First-principles data

Dy2NF2 [P-3m1], face: (0 0 1)
functional: r2SCAN+rVV10
mean surface energy of the equilibrium shape: 0.76 J/m²
share of the equilibrium shape on its main form of face: 56 %
flatness of the equilibrium shape: 2.77
elongation of the equilibrium shape: 1
sphericity of the equilibrium shape: 0.76
formation energy of a 5 nm particle: -3.085 eV per atom

YFe11Al [P4/nmm]
functional: r2SCAN
mean surface energy of the equilibrium shape: 1.33 J/m²
share of the equilibrium shape on its main form of face: 56 %
flatness of the equilibrium shape: 2.42
elongation of the equilibrium shape: 1
formation energy of a 5 nm particle: 0.137 eV per atom

KV10S4 [P4/mmm, No. 123]
functional: r2SCAN
mean surface energy of the equilibrium shape: 0.66 J/m²
share of the equilibrium shape on its main form of face: 55 %
flatness of the equilibrium shape: 2.69
elongation of the equilibrium shape: 1
formation energy of a 5 nm particle: -0.564 eV per atom

AlNp6O12 [R-3, No. 148]
functional: r2SCAN
mean surface energy of the equilibrium shape: 0.68 J/m²
share of the equilibrium shape on its main form of face: 86 %
flatness of the equilibrium shape: 1
elongation of the equilibrium shape: 1.35
sphericity of the equilibrium shape: 0.83
formation energy of a 5 nm particle: -3.384 eV per atom

Hf4Ge5Se5 [I4/mmm, No. 139]
functional: r2SCAN+rVV10
mean surface energy of the equilibrium shape: 0.70 J/m²
share of the equilibrium shape on its main form of face: 55 %
flatness of the equilibrium shape: 2.8
elongation of the equilibrium shape: 1
sphericity of the equilibrium shape: 0.78
formation energy of a 5 nm particle: -0.779 eV per atom

Ba5Sc2Hf2O11F2 [I4/mmm, No. 139]
functional: r2SCAN
mean surface energy of the equilibrium shape: 0.62 J/m²
share of the equilibrium shape on its main form of face: 61 %
flatness of the equilibrium shape: 3.31
elongation of the equilibrium shape: 1
sphericity of the equilibrium shape: 0.72
formation energy of a 5 nm particle: -3.558 eV per atom

Cs2Hg3C22 [Cmmm, No. 65]
functional: r2SCAN
remark: with most of the surface rearranged
mean surface energy of the equilibrium shape: 0.32 J/m²
share of the equilibrium shape on its main form of face: 85 %
flatness of the equilibrium shape: 15.40
elongation of the equilibrium shape: 1.04
sphericity of the equilibrium shape: 0.35

cadmium sulfide [C2/m, No. 12]
functional: r2SCAN+rVV10
mean surface energy of the equilibrium shape: 0.46 J/m²
share of the equilibrium shape on its main form of face: 30 %
flatness of the equilibrium shape: 1.11
elongation of the equilibrium shape: 1.16
sphericity of the equilibrium shape: 0.90
formation energy of a 5 nm particle: -0.634 eV per atom